densified amorphous SiO2, one Cl2 molecule by r2SCAN+rVV10 (remark: not checked against measurements; the glass is a bond-switching model; for the intact gas, which may also react with the glass) => solution energy E_sol at the lowest-energy site (gas-phase reference, negative = bound, median over 5 simulation cells) 0.22 eV, ZPE-corrected solution energy at the most stable site (relative to the free gas, negative if bound, median of 5 cells) 0.27 eV